Calculated properties

beta-WB (space group Cmcm), r2SCAN structure, axes c < a < b | HSE06 + Boltzmann transport with a constant mean free path (remark: not checked against measurements) | orbital magnetoresistance with the field perpendicular to the current (three-axis average, field × mean free path = 100 T nm): 0.81 % | orbital magnetoresistance with the field perpendicular to the current (three-axis average, field × mean free path = 1000 T nm): 25 % | longitudinal orbital MR ratio [ρ(B) − ρ(0)]/ρ(0) at Bℓ = 100 T nm, three-axis mean: 0.46 % | longitudinal orbital MR ratio [ρ(B) − ρ(0)]/ρ(0) at Bℓ = 1000 T nm, three-axis mean: 15 %
HfAu (space group P4/nmm), at the r2SCAN equilibrium geometry | r²SCAN + Boltzmann transport with a constant mean free path (remark: not checked against measurements) | orbital magnetoresistance with the field perpendicular to the current (three-axis average, field × mean free path = 100 T nm): 0.44 % | orbital magnetoresistance with the field perpendicular to the current (three-axis average, field × mean free path = 1000 T nm): 17 % | longitudinal orbital MR ratio [ρ(B) − ρ(0)]/ρ(0) at Bℓ = 100 T nm, three-axis mean: 0.26 % | longitudinal orbital MR ratio [ρ(B) − ρ(0)]/ρ(0) at Bℓ = 1000 T nm, three-axis mean: 7.2 %